Calculated properties

1T-NbS2 [P-3m1], at 2 GPa
functional: PBEsol
N(E) within ~0.2 eV of EF: 0.587 states/eV per atom
avg. Fermi velocity vF: 4.581 10⁵ m/s

PdFe2Cr [Fm-3m]
functional: PET-OMat-S (machine-learned potential)
remark: not the ground state; without LO-TO splitting
highest phonon wavenumber at q = 0 (without LO–TO splitting): 177 cm⁻¹